Calculated properties

At the DFT-PBEsol level, a neutral As self-interstitial (As_i) in Ga5Al2As7 (space group Cm) (42-atom supercell, referenced to the pure elements) shows a ΔEf of 2.98 eV.
At the DFT-PBEsol level, the (010) surface of W2GeSi3 (space group Amm2) (6.9-Å-thick slab) shows an electronic density of states near the Fermi level (within about 0.2 eV) of 0.684 states/eV per atom.
At the DFT-HSE06 level, a (111) film of Sn (t ≈ 8 Å, outermost Sn atoms replaced with Sb) shows a computed VBM–CBM gap of 0.00 eV.
According to PET-MAD-S 1.6 (machine-learned potential), the (0001) surface of ZrTi3 (space group P63/mmc) (7.0-Å-thick slab) has a surface energy σ of 2.12 J/m².
At the DFT-PBE level, Rb2PdC2 (space group P-3m1) shows a heat of formation of -0.02 eV/atom.
At the DFT-PBE level, Cd substituting for In in 2H-CuInO2 (space group P63/mmc) (1 in 8) shows a substitution energy E_sub of 1.72 eV.
According to DFT-PBEsol, Mo-site Nb (NbMo) in WMoO6 (space group P4mm) (on 1 of 4 sublattice sites) has a substitution energy E_sub of -0.78 eV.
According to DFT-PBEsol, In8Ga4PNSb10 (space group P3m1) has a volume of 30.1 A^3/atom.
At the DFT-PBE level, Al4SbAs3 (space group P-43m) shows a compression modulus of 62 GPa.
At the DFT-PBE level, Ga5AlP6 (space group P3m1) shows a lattice parameter a of 3.883 Å and a lattice constant c of 19.19 Å.
At the HSE06@PBE level, scheelite-type CaSeO4 shows a computed minimum direct band gap of 5.543 eV.
According to DFT-PBE, YScAlN3 (space group P3m1) has a lattice parameter a of 3.209 Å and a lattice constant c of 7.774 Å.
At the DFT-PBE level, Cu-site Cr (CrCu) in CdCuF4 (space group I4/mcm) (on 1 of 4 sublattice sites) (remark: doubtful: the moment doesn't fit the electron count, so bands are partly filled on this k-mesh) shows a total spin moment per cell of 6.052 μB and a maximum site-projected spin moment of 2.732 μB.
According to SevenNet-0+D3(BJ) (machine-learned potential), Gd2O3 (space group Ia-3) has a heat of formation of -3.59 eV/atom. As measured, it has a formation enthalpy of -1819.6 kJ/mol (298.15 K).
According to DFT-PBEsol, Al-site Zn (ZnAl) (site 4 of 4) in InAl2Sb3 (space group P1) (on 1 of 8 sublattice sites) (remark: doubtful: it includes the strain energy of another functional's geometry) has a substitution energy E_sub of 0.82 eV.
At the optB88-vdW level, the (100) surface of Rb2PdTe2 (space group Immm) (6.0-Å-thick slab) (remark: doubtful: it includes the strain energy of another functional's geometry) shows a surface energy σ of 0.58 J/m².